Computed values

A sheet of Ni2Cl3Br (space group C2/m) (1 layer) was studied in rev-vdW-DF2, where its max. atomic spin moment ms equals 1.425 Bohr magnetons. Within revPBE+D3(BJ), a neutral N vacancy (4-fold site) in GaB2N2As (space group Cm) (36-atom cell) is found to have a max. atomic spin moment ms of 0.068 Bohr magnetons. Within PBE+U, the MgCoF4 (010) surface (space group #65) (film thickness 6.6 Å) is found to have a max. atomic spin moment ms of 2.810 Bohr magnetons. A sheet of VCrCl6 was studied in DFT-r2SCAN, where its max. atomic spin moment ms equals 2.789 Bohr magnetons. A neutral La vacancy (site 1 of 3) in La3YO6 (space group Pm) (30-atom cell) was studied in DFT-PBE, where its max. atomic spin moment ms equals 0.438 Bohr magnetons. Within WC, Na4Li2MnCl8 (space group #139) is found to have a max. atomic spin moment ms of 4.370 Bohr magnetons. CrVO3 (space group R3c) was studied in HSE03 (remark: not the ground state), where its max. atomic spin moment ms equals 2.967 Bohr magnetons. A neutral vacancy on the As sublattice (site 2 of 3) in In5PAs3Sb (space group #8) (30-atom supercell) was studied in PBE0, where its max. atomic spin moment ms equals 0.057 Bohr magnetons.